RPBE on r²SCAN+rVV10 geometries gives single Re atom on suspended monolayer h-BN with a six-atom nanopore (one ring missing), 6 rim atoms each saturated by one H (remark: the same calculation in r2SCAN+rVV10 missed its lab check; a second code binds it more weakly; a lower state that displaces an atom of the sheet isn't counted) a binding strength at the deepest site, measured from the isolated atom (positive if bound) of -0.35 eV.
RPBE on r²SCAN+rVV10 geometries gives Hf adatom on a free-standing GaS monolayer containing a single top-layer S vacancy (remark: the same calculation in r2SCAN+rVV10 missed its lab check) a binding strength at the deepest site, measured from the isolated atom (positive if bound) of 5.01 eV, a transition-state energy relative to the isolated atom, for passage through the sheet of -1.75 eV, a ΔE_min (ref. adatom on pristine sheet) of -4.40 eV and a relative energy of the pass-through transition state (zero: adatom on pristine sheet) of -1.14 eV.